Within GGA-PBEsol, Ru replacing Co at the Σ11 (113)[1-10] STGB in fluorite-structure CoSi₂ (Γ = 1/0.94 atoms/nm²) (remark: not checked against measurements; the fracture surfaces are metastable) is found to have a Δ(2γ_int) per solute atom in the Rice-Wang model, solute at its most stable site on either fracture surface (negative = embrittling) of 0.37 eV.